Q: What does r²SCAN shifted to the HSE06 gap give for GeMgO₆Te in P3̄1c?
A: The ordinary-ray index of refraction at a wavelength of 589 nm is 1.89 and the real part of the refractive index for E ∥ c at 589 nm is 1.81.

Q: What does r²SCAN+U+rVV10 shifted to the HSE06 gap give for alpha-CrF₄?
A: The ordinary-ray index of refraction at a wavelength of 589 nm is 1.78 and the real part of the refractive index for E ∥ c at 589 nm is 1.59.

Q: What does r²SCAN+rVV10 shifted to the HSE06 gap give for C₈H₈BF₂LiN₂O₄ in P2₁/m?
A: The refractive index (589 nm, 53° from c) is 1.46, the nb(589 nm) is 1.55 and the RI at 589 nm (vibration direction 28° from a) is 1.68.

Task: estimate the r²SCAN shifted to the HSE06 gap result for O₂Zr in Pnma.
Answer: a-axis refractive index at 589 nm 2.05, nb(589 nm) 2.14 and real part of the refractive index for E ∥ c at 589 nm 1.98
In experiments on O2Zr (phase not stated), the refractive index is 2.2 (at 633 nm) and the refractive index is 2.05 (at 525 nm, approximate, for 500-550 nm).

Q: What does r²SCAN+rVV10 shifted to the HSE06 gap give for H₆HgPtRb₂ in P3̄m1?
A: The ordinary-ray index of refraction at a wavelength of 589 nm is 1.80 and the real part of the refractive index for E ∥ c at 589 nm is 1.88.

Q: What does r²SCAN+U shifted to the HSE06 gap give for CoLi₄O₆Pb in C2?
A: The refractive index along c* at a wavelength of 589 nm is 2.29, the a-axis refractive index at 589 nm is 2.44 and the nb(589 nm) is 2.47.

Task: estimate the r²SCAN+rVV10 shifted to the HSE06 gap result for Cl₂PdS in P1̄.
Answer: RI at 589 nm (vibration direction 24° from a) 2.40, refractive index at 589 nm for light polarized at 36° to b 2.73 and 589 nm index of refraction with vibration direction nearly normal to (001) 2.89

Q: What does r²SCAN+rVV10 shifted to the HSE06 gap give for Ag₃Ga₈InSe₁₄ in Cm?
A: The 589 nm index of refraction with vibration direction nearly normal to (001) is 2.89, the nb(589 nm) is 2.90 and the RI at 589 nm (vibration direction 6° from a) is 2.92.

Q: What does r²SCAN+U shifted to the HSE06 gap give for C₂CoLuO₆ in R3̄?
A: The ordinary-ray index of refraction at a wavelength of 589 nm is 2.02 and the real part of the refractive index for E ∥ c at 589 nm is 1.78.

Q: What does r²SCAN shifted to the HSE06 gap give for Rb3KBi2O5 in Cm?
A: The RI at 589 nm (vibration direction 3° from a) is 1.83, the 589 nm index of refraction with vibration direction nearly normal to (001) is 1.88 and the nb(589 nm) is 1.92.

Q: What does r²SCAN shifted to the HSE06 gap give for AgAsF₇ in Pnma?
A: The a-axis refractive index at 589 nm is 2.24, the nb(589 nm) is 1.48 and the real part of the refractive index for E ∥ c at 589 nm is 1.50.

Q: What does r²SCAN shifted to the HSE06 gap give for BiHMgSr in P4/nmm?
A: The ordinary-ray index of refraction at a wavelength of 589 nm is 3.67 and the real part of the refractive index for E ∥ c at 589 nm is 3.84.

Q: What does r²SCAN shifted to the HSE06 gap give for Mg3Hf2ZrN6 in C2/m?
A: The refractive index along c* at a wavelength of 589 nm is 2.63, the a-axis refractive index at 589 nm is 2.87 and the nb(589 nm) is 2.87.

Task: estimate the r²SCAN+rVV10 shifted to the HSE06 gap result for Ba2Ca3Sb4 in P21/c.
Answer: refractive index (589 nm, 38° from c) 3.71, nb(589 nm) 4.06 and RI at 589 nm (vibration direction 20° from a) 4.80

Task: estimate the r²SCAN shifted to the HSE06 gap result for AuIn3O6 in P-1.
Answer: RI at 589 nm (vibration direction 32° from a) 2.10, refractive index (589 nm, 20° from c) 2.41 and refractive index at 589 nm for light polarized at 8° to b 2.51

Q: What does r²SCAN shifted to the HSE06 gap with spin–orbit coupling give for BiPbS₃Tl in P2₁/m?
A: The a-axis refractive index at 589 nm is 4.37, the nb(589 nm) is 4.41 and the refractive index along c* at a wavelength of 589 nm is 4.47.

Q: What does r²SCAN+U+rVV10 shifted to the HSE06 gap give for RbNaCoBr4 in P21/m?
A: The nb(589 nm) is 1.75, the refractive index (589 nm, 28° from c) is 1.76 and the RI at 589 nm (vibration direction 46° from a) is 1.76.

Task: estimate the r²SCAN shifted to the HSE06 gap with spin–orbit coupling result for B₂Be₂O₆Pb in P1̄.
Answer: refractive index (589 nm, 46° from c) 1.85, refractive index at 589 nm for light polarized at 52° to b 1.88 and RI at 589 nm (vibration direction 39° from a) 1.90

Task: estimate the r²SCAN+U shifted to the HSE06 gap result for NaCo(SO₄)F·2H₂O in P2₁/m.
Answer: refractive index at 589 nm nearly normal to the bc plane 1.56, nb(589 nm) 1.56 and refractive index (589 nm, 9° from c) 1.57

Q: What does r²SCAN+rVV10 shifted to the HSE06 gap give for As₂K₄Pt in R3̄m?
A: The ordinary-ray index of refraction at a wavelength of 589 nm is 1.76 and the real part of the refractive index for E ∥ c at 589 nm is 1.08.

Q: What does r²SCAN+rVV10 shifted to the HSE06 gap give for GaSe₂ in P1̄?
A: The RI at 589 nm (vibration direction 22° from a) is 2.57, the 589 nm index of refraction with vibration direction nearly normal to (001) is 2.77 and the refractive index at 589 nm for light polarized at 20° to b is 3.03.

Q: What does r²SCAN shifted to the HSE06 gap give for NaCu4(AsO4)3 in C2/c?
A: The refractive index (589 nm, 6° from c) is 1.77, the refractive index at 589 nm nearly normal to the bc plane is 1.95 and the nb(589 nm) is 2.00.
In experiments on NaCu4(AsO4)3 (phase not stated), the refractive index is 1.76 (at 589 nm, least principal value).

Q: What does r²SCAN+rVV10 shifted to the HSE06 gap give for C3H8ClNO2 in P212121?
A: The a-axis refractive index at 589 nm is 1.56, the nb(589 nm) is 1.56 and the real part of the refractive index for E ∥ c at 589 nm is 1.54.

Q: What does r²SCAN+rVV10 shifted to the HSE06 gap give for C₄H₃Br₃N₂ in P1̄?
A: The RI at 589 nm (vibration direction 13° from a) is 1.75, the refractive index at 589 nm for light polarized at 11° to b is 1.77 and the refractive index (589 nm, 26° from c) is 1.97.